DFT results

Within LAK on r2SCAN geometries, an O atom (bonded to 2 In and 1 Ga at 1.82 to 2.15 Å) in amorphous mixed oxide of indium, gallium and zinc in the atomic proportions 1:1:2 (non-defective cell, melt-quench realization 1) (remark: such values missed their lab check; a learned potential made the glass) is found to have a ¹⁷O C_Q of 4.64 MHz. Within r2SCAN-D4/SMD//B3LYP-D4, the aqueous oxidation of the Ge-H bond of GeH(GeH3)2-H (a cluster model of germanium) by H2O2 with NH3 (concerted oxidation pathway, 3 extra explicit waters, 1 mol L⁻¹ pre-associated etchant) (remark: this method missed its lab check; B3LYP-D4 and ωB97M-V disagree, so the saddle may be misplaced; ωB97M-V's barriers for Ge and SiGe are far above those from measured etch rates) is found to have a Gibbs free energy barrier at 25 °C (largest rise from the reactants or any preceding minimum) of 91.6 kJ mol⁻¹ and a log10 of the Eyring rate constant per bond (s⁻¹) at 25 °C and 1 M preassociated etchant of -3.3. gaseous Ir(NH2) (name: amidoiridium) was studied in ωB97X-D3(BJ), where its harmonic wavenumber of normal mode 1 of 6 in order of increasing frequency equals 157 cm⁻¹, its harmonic wavenumber of normal mode 2 of 6 in order of increasing frequency equals 752 cm⁻¹, its harmonic wavenumber of normal mode 3 of 6 in order of increasing frequency equals 800 cm⁻¹, its harmonic wavenumber of normal mode 4 of 6 in order of increasing frequency equals 1565 cm⁻¹, its harmonic wavenumber of normal mode 5 of 6 in order of increasing frequency equals 3577 cm⁻¹ and its harmonic wavenumber of normal mode 6 of 6 in order of increasing frequency equals 3687 cm⁻¹. Within PBEsol + Landauer transport, S at the Σ9 symmetric tilt GB in bcc Mo with boundary plane (221) and tilt axis [1-10] (Mo-site substitution, solute areal density 1.12 nm⁻²) (remark: the same calculation in r2SCAN missed its lab check on pure metals' clean boundaries; may not be converged) is found to have a ΔRA relative to the clean boundary of 0.013 fΩ m², a resistance–area product (RA) of 0.859 fΩ m², an average reflection probability R of 51.5 % and a Landauer conductance per unit cross-sectional area of 0.6002 ×10¹⁵ S/m². An O atom (bonded to 1 In and 3 Ga; to 1 In and 2 Ga without the defect; 2.47 Å from the defect) at interstitial H (charge -1; as H on metal; nearest metals Zn at 1.7 Å, Ga at 1.9 Å, Zn at 2.6 Å, Ga at 2.9 Å and In at 3.0 Å) in amorphous mixed oxide of indium, gallium and zinc in the atomic proportions 1:2:1 was studied in HSE06 on r2SCAN geometries (remark: such values missed their lab check; a learned potential made the glass; usually not the lowest form at this charge; includes a lasting rearrangement of the glass), where its ¹⁷O C_Q equals 3.72 MHz. Within PBEsol, vacancy-compensated Ca-doped ZrO2 (monoclinic, P21/c) with 3.12% Ca on cation sites and 1.56% vacancies on O sites (epitaxial constraint: polar phase (111), biaxial strain +2%, orientation of lowest energy for this phase, 1 SQS, Zr31CaO63) (remark: not checked against measurements) is found to have a total energy relative to the ferroelectric orthorhombic (Pca2_1) film of -15.2 meV per formula unit. gas-phase CHF2CHF2 fragmenting into CHF2CHF and atomic fluorine (parent molecule: 1,1,2,2-tetrafluoroethane) was studied in r2SCAN-D4//ωB97X-D3(BJ) (remark: not checked against measurements), where its dissociation energy at 0 K equals 4.92 eV. the gas-phase dissociation GeMe2(CF3)⁺ → GeMe(CF3) + CH3⁺ was studied in ωB97M-V//ωB97X-D3(BJ) (remark: not checked against measurements), where its 0 K dissociation energy equals 4.53 eV.